First-principles data

At the r2SCAN+U level, Sr4MgFe3O12 in Im-3m shows a Vzz at the Sr nucleus of 0.09 ×10²¹ V/m², a quadrupole asymmetry parameter for strontium of 0.00, a modulus of the strontium nuclear quadrupole coupling e²Qq/h of 0.684 MHz, a highest nuclear quadrupole resonance frequency of strontium of 0.114 MHz, a Vzz at the Mg nucleus of 0.00 ×10²¹ V/m² and a Vzz at the Fe nucleus of -6.76 ×10²¹ V/m². According to r2SCAN, AgZn8Ga2 in C2/m (remark: metallic, and in good metals electrons carry most of the heat) has a Pugh ratio (K/G) of 3.48, a longitudinal speed of sound of 3.78 km/s, a shear-wave speed cs of 1.73 km/s, an average sound velocity of 1.94 km/s, a Debye temperature of 233 K and a κL,min of 0.65 W m⁻¹ K⁻¹. According to r2SCAN shifted to the HSE06 gap, NdCrO4Cl in C2/m has a refractive index at 589 nm for light polarized along b of 2.02, a refractive index n for 589 nm light polarised at 7° to the c axis of 2.17 and a refractive index nearly perpendicular to (100) at a wavelength of 589 nm of 2.21. According to r2SCAN, Pt2ZrAl in P63/mmc has an average Bader volume per Zr atom of 13.1 Å^3, an average Bader volume per Pt atom of 24.6 Å^3 and an average Bader volume per Al atom of 6.3 Å^3.